Computed values

formula & symmetry & case & theory & remark & result \\
\hline
SiF2(a) → SiF(a) + F(a) on the Ru(0001) facet & - & - & rev-vdW-DF2 & not checked against measurements & reaction energy (each species adsorbed separately) 0.57 eV \\
Ti4P3 & I-43d & r2SCAN structure & r2SCAN + Boltzmann transport with a constant relaxation time & this method missed its lab check on Hall coefficients for a constant mean free path & ordinary weak-field Hall coefficient at 295 K (negative if electron-like) -2.15 ×10⁻¹⁰ m³/C \\
RuO4 on α-cristobalite SiO2(101) with 4.9 Si-CH3/nm² & - & intact molecule, surface coverage 0.61 nm^-2 & CCSD(T)-corrected RPA+rSE//r2SCAN+rVV10 & not checked against measurements; at best metastable, as a reacted form is lower in r2SCAN+rVV10 & adsorption energy (negative if bound) -0.37 eV \\
a-Si3N4 surface bearing 4.3 NH2 groups and 4.3 NH groups per nm² & - & reaction [C6H5S]* + MoCl5 → Cl* + [C6H5S]MoCl4 at a full inhibitor layer of benzenethiol (bound by PhSH + NH2* → C6H5S* + NH3; 3.4 per nm²), A = 1.16 nm², P = 10 Pa & transition-state theory on rev-vdW-DF2//r2SCAN+rVV10 & not checked against measurements; from a constrained structure, not a true saddle; its edge-sharing tetrahedra may be unusually reactive; one patch of a glass that a learned potential made; the slab has a lower form; with estimated vibrations & log10 of the net rate per site in s⁻¹, ignoring competing reactions (250 °C) -10.2; log10 of the net rate per site in s⁻¹, ignoring competing reactions (400 °C) -8.4; log10 of the net rate per site in s⁻¹, ignoring competing reactions (550 °C) -7.2 \\
reactant complex of the gas-phase reaction Mo(cyclo[CH2CHCHCHCHCHCH])(CO)2 + Si(OH)(NH2)3 → MoH(cyclo[CH2CHCHCHCHCHCH])(OSi(NH2)3)(CO)2 & - & singlet; second reactant: a molecular model of a silanol on nitride; surface modeled: silicon nitride & ωB97X-D3(BJ) & - & H-O distance (bond that the reaction breaks) 0.97 Å; H-O Mayer bond order (bond that the reaction breaks) 0.89; Mo-H distance (bond that the reaction forms) 2.76 Å; Mo-H Mayer bond order (bond that the reaction forms) 0.03; Mo-O distance (bond that the reaction forms) 3.47 Å; Mo-O Mayer bond order (bond that the reaction forms) 0.00 \\
otherwise clean GaAs(110) surface & - & reaction AsH2* → AsH* + H* (decomposition of an adsorbed fragment; the group's H moves to a surface As atom that is three or more bonds from its site, and its As atom bonds to a surface As atom that is three or more bonds from its site) at two bonded surface atoms (Ga-AsH2 and As-H), 1.35 nm² slab cell & rev-vdW-DF2//r2SCAN+rVV10 & r2SCAN+rVV10 missed its lab check on barriers; a lower path may exist & activation barrier 1.44 eV; reverse barrier 0.09 eV \\
N–Ne pair (neutral atoms, isolated) & - & lowest electronic state found, interaction energy divided by the bare nuclear Coulomb repulsion & scalar-relativistic r2SCAN & not checked against measurements & screening function (2.2 Å apart) 0.000526; screening function (2.4 Å apart) 0.000231; screening function (2.6 Å apart) 8.9e-05 \\
Zr2Al3 & Fdd2 & r2SCAN-relaxed structure, c < a < b & HSE06 + Boltzmann transport with a constant mean free path & the same calculation in r2SCAN missed its lab check; so anisotropic that a polycrystal's value can lie far from the mean & apparent carrier density from the size of the mean Hall coefficient at 295 K 1.37 ×10²² cm⁻³; Hall mobility at 295 K per nm of mean free path 2.27 cm²/(V s) \\
*NO → *N + *O on Mo(110), O precoverage 10.7 atoms/nm² & - & simulation cell of 1.12 nm² in the surface plane & r2SCAN+rVV10//rev-vdW-DF2 & the same calculation in rev-vdW-DF2 missed its lab check on clean surfaces' barriers; the layer has a lower arrangement that the search missed; the barrier may be too high, as the path starts above the reactants' lowest state; the layer rearranges into a higher form than its reference, and a lower one may exist; no saddle was found on the path; the clean surface's value is doubtful & energy of the proposed path's top less that on the clean surface, both relative to the gas 1.13 eV \\
exchange reaction Hf(CH3O)4(g) + BH3(g) → HfH(CH3O)3(g) + BH2OCH3(g) & - & - & ωB97X-D3(BJ) & - & Hf-O distance (reacting bond in the first reactant) 1.93 Å; Hf-O Mayer bond order (reacting bond in the first reactant) 0.98; Hirshfeld charge on the Hf in the first reactant 0.88 e; B-H distance (reacting bond in the second reactant) 1.20 Å; B-H Mayer bond order (reacting bond in the second reactant) 0.98; Hirshfeld charge on the B in the second reactant 0.18 e \\
Ir(cod) adsorbed on Ir(211) & - & cod: 1,5-cyclooctadiene & rev-vdW-DF2 & - & net Bader charge on the adsorbate 0.23 e; work function change on adsorption (one adsorbate per 1.09 nm²) -1.06 eV; highest harmonic wavenumber of the adsorbate 2989 cm-1 \\
the gas-phase reaction BaEt2 → BaEt + Et & - & - & ωB97M(2)//PBE0-D3(BJ) & not checked against measurements & bond dissociation enthalpy at 298 K 174.4 kJ/mol \\
diamond cubic Si & Fd-3m & substitutional C neighboring the H interstitial (C(Si)–H(i)), charge -1, C3v symmetry, local vibrational mode: the 4th highest of 4 & r2SCAN & - & harmonic wavenumber 543 cm-1; harmonic wavenumber (D in place of the defect's H) 535 cm-1; harmonic wavenumber (¹³C in place of ¹²C at the defect's C) 534 cm-1 \\
gaseous SiHFI⁺ & - & singlet, cation of: fluoroiodosilyl radical & ωB97X-D3(BJ) & - & zero-point energy 0.335 eV \\
isolated Al atom on a suspended pristine 1H-TaS2 monolayer & - & - & rev-vdW-DF2 & the same calculation in r2SCAN+rVV10 missed its lab check & binding energy (at its deepest site, against the free atom, positive if bound) 3.43 eV; energy relative to the free atom (at the transition state for passing through) -0.11 eV; energy relative to bulk Al (at its deepest site) -0.09 eV; energy relative to bulk Al (at the transition state for passing through) 3.24 eV \\
amorphous In-Ga-Zn oxide (In:Ga:Zn = 2:1:1) & - & O atom (bonded to 3 In at 2.01 to 2.12 Å), defect-free, quenched sample 1 & LAK on r2SCAN geometries & such values missed their lab check; a learned potential made the glass & quadrupole coupling C_Q of ¹⁷O 4.49 MHz \\